Computed values

* SbTlF6 (R-3): PBEsol electron effective mass 0.96 m0
* cesium tetrafluoromanganate(II) (I4/mmm): SevenNet-0 (machine-learned potential) V/N 20.9 A^3/atom
* C12H9NOS2 (P21/c): r²SCAN+D3(BJ) (remark: doubtful) electron effective mass 4.28 m0
* Y2FeC (Immm), collinear AFM, moments changing sign from one (110) plane to the next: LDA density of electronic states g(E) within roughly 0.4 eV on either side of the Fermi level 0.961 states/eV per atom, largest local magnetic moment (spin contribution) 0.001 Bohr magnetons
* HfWB2 (Amm2): RPA@r²SCAN enthalpy of formation -0.67 eV per atom
* K4NiPdS4 (C2/m), ε_biax = -3.6% in the (001) plane, all other strains zero: HSE06 theoretical band gap Eg 2.26 eV
* SrRhIrGe2 (I-4m2), +0.5% biaxial strain in the (110) plane: LAK density of electronic states g(E) within roughly 0.2 eV on either side of the Fermi level 0.248 states/eV per atom, energy relative to the unstrained structure 0.522 meV/atom, average in-plane normal stress (+ tensile, − compressive) 0.943 GPa
* Na2BaSiSe4 (I-42m): rVV10 directionally averaged hole effective mass (harmonic mean) 0.990 m0
* LiH3NI (P21): HSE06+D3 electron effective mass 0.39 m0
* ZnPb3S3Se (R3m): rMS-RPBEl theoretical minimum direct band gap 0.597 eV
* carbon dioxide (Pbcn), at 6 gigapascals: PBEsol+D3(BJ) electron effective mass 0.86 m0
* Ba2MnTeO6 (P4/mmm), P4/mmm-ordered, unlike-pair fraction 67%: HSE06 (remark: doubtful: it includes the strain energy of another functional's geometry) energy per atom referenced to the Fm-3m atomic arrangement 116.9 meV/atom
* Ta4AlSn (I422): r²SCAN C33 303.5 GPa, C44 112.8 GPa, Poisson's ratio (Voigt–Reuss–Hill average) 0.304, longitudinal sound speed in the polycrystalline material 4.731 km/s, transverse elastic wave velocity in the polycrystal 2.509 km/s, elastic Debye temperature θD 317.2 K
* TiRu4NiAl2 (R-3m): SevenNet-l3i5 (machine-learned potential) enthalpy of formation -0.51 eV per atom
* W2Mo5Co (Pmmm): PBEsol (remark: without LO-TO splitting) highest optical phonon frequency at Γ 269 cm^-1
* TaPCl (Cm), (001) biaxial strain, ε = +2%: LDA density of electronic states g(E) within roughly 0.2 eV on either side of the Fermi level 0.279 states/eV per atom
* MoSi2-type HfPd2: rSCAN density of electronic states g(E) within roughly 0.2 eV on either side of the Fermi level 0.562 states/eV per atom, average vF 4.518 10⁵ m/s
* MnBAsO (Pmc21): HSE06 magnetic moment per atom 0.06 μ_B/atom
* TiV2Cr (Immm): MACE-MPA-0 (machine-learned potential) enthalpy of formation -0.01 eV per atom
* CdHgZn2S4 (I-42m): MACE-MPA-0 (machine-learned potential) Hill shear modulus 22.82 GPa, isotropic Young's modulus in the Voigt–Reuss–Hill (VRH) scheme 60.60 GPa, C11 74.36 GPa, C12 48.91 GPa, C13 50.44 GPa, C33 80.97 GPa
* Ag2HgSiS4 (Pmn21): r²SCAN V/N 22.4 A^3/atom
* uranium trioxide (P6/mmm): PET-OMat-S (machine-learned potential) Hill shear modulus 32.05 GPa, isotropic Young's modulus in the Voigt–Reuss–Hill (VRH) scheme 91.41 GPa, C11 289.0 GPa, C12 288.3 GPa, C13 38.23 GPa, C33 546.8 GPa
* BaPtTeS6 (P312): r²SCAN electron effective mass 0.71 m0
* NbSbO5 (P4/nmm), cell parameters taken from NbVO5: sX-LDA theoretical band gap Eg 3.83 eV
* triiron silicide (Fm-3m): MACE-MPA-0 (machine-learned potential) incompressibility 197 GPa
* Sn2Ta2O7 (C2/m), ε_biax = +3% in the (001) plane, all other strains zero: r²SCAN electron effective mass 1.02 m0
* BaPb5ZrO8 (Immm): PBEsol electron effective mass 0.21 m0
* PtNi7 (P-6m2), uniaxially strained by +1% along [11-20]: r²SCAN density of electronic states g(E) within roughly 0.2 eV on either side of the Fermi level 1.510 states/eV per atom, degree of spin polarisation around EF -79.99 %, largest local magnetic moment (spin contribution) 0.773 Bohr magnetons
* Lu6In2O (Fm-3m): AM05 density of electronic states g(E) within roughly 0.2 eV on either side of the Fermi level 0.869 states/eV per atom
* ScTi2In3 (Cmmm): PET-MAD-S 1.6 (machine-learned potential) enthalpy of formation -0.30 eV per atom
* UPt2In (Fm-3m): PBEsol (remark: not the ground state) enthalpy of formation -0.48 eV per atom
* PbGe2Br6 (C2/m): mTASK median optical transition energy 6.498 eV